DFT results

compound & symmetry & system & functional & remark & result \\
\hline
rhodium aluminide (RhAl) & #221 & Fe diffusion via vacancies, substitutional on the Rh site, paired with V_Rh & DFT-r2SCAN & not checked against measurements; an upper bound; activation energies built on it missed their lab check & activation energy for migration in three dimensions 3.44 eV; maximum saddle-point energy of the dopant-moving jumps, with the lowest dopant–vacancy pair as zero 3.17 eV \\
wurtzite gallium nitride & - & complex formed by a Ca-for-Ga substitution and a Sc-for-Ga substitution (Ca_Ga–Sc_Ga), charge +1, spin 1, about Cs symmetry, nucleus: Ca with 5 N at 2.20 to 2.92 Å, part of the defect, 2.25 Å from the atom with the most spin & DFT-HSE06 & - & ⁴³Ca nuclear quadrupole coupling constant -3.37 MHz; asymmetry parameter of the electric-field-gradient (EFG) tensor 0.88; site spin magnetisation (Voronoi-cell integration) 0.087 electrons; spin-up minus spin-down s occupation in the atom's PAW sphere 0.013 electrons; net p-electron spin within the atom's projector augmented-wave sphere 0.020 electrons; atomic d spin population ρd (PAW sphere) 0.059 electrons \\
c-silicon & - & complex formed by a substitutional Au dopant and the Li interstitial (Au_Si–Li_i), spin state with total moment 2 μB for defect charge 0 and 1 μB for defect charge -1 & DFT-r2SCAN & the spin is unsure; such energies were too low in their lab check & classical (Franck-Condon) emission energy for radiative electron capture at charge 0 0.16 eV; vertical excitation energy from the defect level to the CBM, initial charge state -1 0.30 eV; vertical emission energy for radiative hole capture at charge state -1 0.48 eV; vertical absorption energy for exciting a valence band electron to the defect at charge 0 0.62 eV \\
the first transition state in the aqueous cleavage of the Si-Si bond of Si(SiH3)2F-SiH3 (a cluster model of silicon) by F⁻ with NH4⁺ & - & 3 further explicit waters, etchant at 1 mol/L, its parts already together, associative path; at this point: Si-F forms & ωB97M-V/SMD//B3LYP-D4 & - & Wiberg bond index of the Si–Si bond to the leaving group 0.97; q_IAO(central Si) 0.51 e; q_IAO(leaving Si) 0.39 e \\
HI* → H* + I* on CH2CHCHCH2-precovered Mo(110) (1.8 CH2CHCHCH2/nm²) & - & surface cell area 1.12 nm² & optB88-vdW//rev-vdW-DF2 & the same calculation in rev-vdW-DF2 missed its lab check on clean surfaces' barriers; the layer has a lower arrangement that the search missed; the saddle is mainly another motion than the bond's breaking & activation energy (Ea) relative to the adsorbed reactant state 0.11 eV; Ea,rev (from separately adsorbed products) 2.72 eV \\
initially bare Rh(100), after adsorbing 0.9 I per nm² & - & reaction HI(g) → I(surface) + 1/2 H2(g), 1.15 nm² cell & rev-vdW-DF2//r²SCAN+rVV10 & r2SCAN+rVV10 missed its lab check & mean ΔE_rxn from zero up to this coverage -2.70 eV \\
hydrogen-covered AlN(0001) & - & neutral As atom on N's site, 3/4 of top-layer atoms capped by H, 1.00 nm² supercell & r²SCAN+rVV10 & includes a rearrangement of the surface; its k-points omit Γ, so the gap may be too wide & calculated band gap of the slab model including surface states for As located in the second atomic layer 3.02 eV; calculated gap of the thin slab with its surface states (with As in the fourth atomic layer) 3.63 eV \\
interstitial O near the interface of SiO2 on the polar faces of 4H-SiC (model 3) & - & 0.3 Å into the 4H-SiC from interface 1, the Si face, (0001), of 4H-SiC against SiO2, bonded to 2 Si at charge 0, bonded to 2 Si at charge -2, Fermi level at the VBM of 4H-SiC, against O2 molecules & DFT-HSE06 & one site in one model; the defect moves or rebonds away from this site; not checked against measurements & defect formation energy in charge state 0 1.00 eV \\
normal spinel magnesium aluminate & - & Ce-for-Mg substitution (Ce_Mg) & DD-RSH-CAM & less sure for a partly filled d or f shell; the host's gap may be too wide; not checked against measurements & (2+/1+) CTL above the VBM 3.97 eV; (2+/1+) CTL below the CBM 5.26 eV; (1+/0) CTL above the VBM 8.92 eV; (1+/0) CTL below the CBM 0.32 eV \\
SiH2F-SiH3 + OH⁻ + N(CH3)4⁺ (aqueous Si–Si cleavage, Si cluster model) & - & 3 more waters included explicitly, 1 mol dm⁻³ etchant with its components already associated, proceeds associatively & PBE0-D3(BJ)/SMD//B3LYP-D4 & this method missed its lab check; the change with temperature is unreliable; rough, as its top isn't a saddle & lg(k/s⁻¹) per bond from Eyring theory at 80 °C and c(preassociated etchant) = 1 mol/L 7.8 \\
aqueous Si(SiH3)3-H + OH⁻ reaction (Si-H cleavage, Si cluster model) & - & extra explicit waters: 2, etchant: 1 M, mechanism: associative & r²SCAN-D4/SMD//B3LYP-D4 & this method missed its lab check & free energy of activation ΔG_act (25 °C, max. rise from reactants or any prior minimum) 59.6 kJ/mol; per-bond log10 TST rate (rate in s⁻¹) for 1 M etchant at T = 25 °C 2.4 \\
interstitial C at the coincidence interface of Si-terminated CoSi2(111) with Si-terminated 3C-SiC(111) & - & one solute atom per 1.10 nm², matched at 9:13 surface cells, rotated by 13.9°, SiC strained by 1.5% and 1.5% & DFT-r2SCAN & this method missed its lab check; an idealized interface, with no sites tried inside the SiC; it's nearly two separate defects in one place; on the faces it's nearly two separate defects & Rice-Wang change in work of separation per solute atom, solute on the CoSi2 fracture surface (negative if embrittling) 0.71 eV; ΔW_sep/A, solute on the CoSi2 fracture surface 0.10 J/m2 \\
SiO2 on polar GaN surfaces & - & Si atom (bonded to 4 O at 1.57 to 2.04 Å; 4.3 Å from the defect's centre; 2.5 Å into the amorphous SiO2 from the interface at the Ga face (0001) of GaN) at an O vacancy with added H (charge +3; 1.6 Å into the amorphous SiO2 from the interface at the Ga face (0001) of GaN) in a stack & r²SCAN ΔSCF on HSE06 geometries & atoms' shifts narrowly missed their lab check; one small model of the interface; atoms move off their sites; the passivant doesn't stay bonded at the defect; the frozen core made Si's shifts 12% too large in test molecules & Si 2p core-electron binding energy shift (ΔCEBE), zeroed at the interior average of the amorphous SiO2 film without the defect 1.75 eV \\
fragmentation of adsorbed SiHCl3 into adsorbed SiCl3 and one hydrogen adatom on the Si-terminated (112) face of tetragonal MoSi2 with silicon predeposited at an areal density of 16.9 atoms/nm² & - & surface cell area 1.24 nm² & harmonic transition-state theory on rev-vdW-DF2 & this method missed its lab check on clean surfaces' barriers; the surface itself rearranges; the layer rearranges into a lower form than its reference; the layer has a lower arrangement that the search missed; counts from the reactant's rearranged layer; may be too fast, as any rise to the separated fragments isn't counted & log₁₀ of the forward rate constant kf (s⁻¹) at 200 °C 9.2; log₁₀ of the forward rate constant kf (s⁻¹) at 300 °C 9.8; log₁₀ of the forward rate constant kf (s⁻¹) at 400 °C 10.2 \\
α-AlF3 (11-20) surface & - & ligand transfer F* + SiHCl(CH3)2 → Cl* + SiHF(CH3)2, which hands Cl to a top Al atom (originally bonded to 5 F), 1.39 nm² surface cell & ωB97M-V//r²SCAN+rVV10 & not checked against measurements & adsorption energy of the unreacted molecule (negative = exothermic) -1.03 eV; energy of reaction from the isolated reactants to the adsorbed products, without desorption -0.75 eV \\
a free-standing (101) film of 6 cation layers cut from tetragonal (P42/nmc) Hf0.5Zr0.5O2 & - & indexed on a 3.6 × 3.6 × 5.2 Å cell, Hf and Zr in alternate planes, bare, doped with 1 Ca for Hf and 1 O vacancy per 45 Å² cell, dopants in the outermost cation layer & r²SCAN+rVV10 & not checked against measurements; the doped film is only metastable & mean bond-vector displacement upon doping in cation plane 1 from the face nearest the dopants 0.48 Å; mean bond-vector displacement upon doping in cation plane 2 from the face nearest the dopants 0.26 Å; mean bond-vector displacement upon doping in cation plane 3 from the face nearest the dopants 0.08 Å; mean bond-vector displacement upon doping in cation plane 4 from the face nearest the dopants 0.02 Å; mean bond-vector displacement upon doping in cation plane 5 from the face nearest the dopants 0.01 Å; mean bond-vector displacement upon doping in cation plane 6 from the face nearest the dopants 0.01 Å \\
clean (110) surface of tantalum & - & surface Ta atom (bonded to 14 Ta, and to N of the adsorbate; 2.2 Å below the adsorbate-free surface's top heavy atom) beside adsorbed atomic N, adsorbed at a surface density of 0.81 × 10¹⁴ per cm² & r²SCAN+rVV10 & - & smallest bonded Ta–Ta distance 2.85 Å; longest Ta–Ta bond length 3.37 Å; bond length between surface Ta and adsorbate N 2.43 Å \\
N(CH3)2* → CH3NCH2* + H* on N-precovered, Si-terminated Mo3Si(110) (14.8 N/nm²) & - & surface cell area 1.35 nm² & rev-vdW-DF2 & this method missed its lab check on clean surfaces' barriers; the surface itself rearranges; the layer rearranges into a lower form than its reference; the layer has a lower arrangement that the search missed; counts from the reactant's rearranged layer; may include a further rebuilding of the surface & activation energy (Ea) relative to the adsorbed reactant state 1.14 eV \\
4H-silicon carbide & - & S-for-C substitution (S_C), 4H, charge state +1, S = 1/2, hexagonal C site, approximately Cs symmetry & DD-PBE0 on HSE06 geometries & - & total spin population on the C atoms 0.27 electrons; total spin population on the S atoms 0.02 electrons; total spin population on the Si atoms 0.71 electrons \\
bare Al(111) & - & ordered monolayer of the amine C10H6F17N (R-NH2 → RNH2*, R = 1H,1H,2H,2H-perfluorodecyl), 2.9 molecules per nm², 1 per cell & rev-vdW-DF2 & not checked against measurements; a thicker slab binds a little more weakly & monolayer formation energy per molecule from the uncoated substrate and the vapor (negative values favorable) -1.34 eV; SAM formation energy per area vs the unfunctionalized surface and gas-phase precursor (favorable when negative) -3.9 eV/nm² \\
a 6-atom Sb cluster on monolayer 1T-PtSe2 & - & unreacted with the surface & r²SCAN+rVV10 & this method missed its lab check; the flat form isn't level & energy difference between heaped or upright and flat-lying structures (former minus latter) -1.81 eV \\
bare diamond(100), with symmetric dimers (2×1) & - & Si atom (in C2H6ClSi; bonded to 2 C and Cl, and to C of the surface) of reacted SiMe3Cl (split into C2H6ClSi (on C) and CH3 (on C)), coverage 0.99 per nm² & r²SCAN on r²SCAN+rVV10 geometries & other products may be lower & ground-state q_Bader(Si) 2.74 e; final-state Bader charge of Si, including the core-hole charge 1.67 e; adsorbate Bader electron gain in the core-hole state (overstates charge transfer) 0.71 \\
reaction Ir(MeCp)(cod)* → Ir(cyclo[CCH2CH2CHCHCH2CH2CH])(MeCp)* + H* on Ir(111) precovered with 3.7 NH per nm² & - & 1.61 nm² cell, cod: 1,5-cyclooctadiene & rev-vdW-DF2 & the layer has a lower arrangement that the search missed; the search may have missed a lower arrangement of the layer & C–H distance in the transition state, breaking bond 1.71 Å; abs(ν_imag) at the TS, rigid slab 744 1/cm; q_ads(TS), net Bader charge 0.04 e; ΔZPE‡ (forward) -0.19 eV \\
amorphous In-Zn-O with In:Zn = 1:2 & - & Zn atom (bonded to 4 O at 1.87 to 2.09 Å), melt-quench model no. 4, without defects & LAK on r²SCAN geometries & such values missed their lab check; a learned potential made the glass & zinc-67 quadrupolar coupling C_Q -23.3 MHz \\